Calculated properties

Calculations on NiGa5 in I4/mcm (element: Ga) with r²SCAN, harmonic yield a 1D u_rms(Ga) at 298 K (r2SCAN) of 0.106 Å.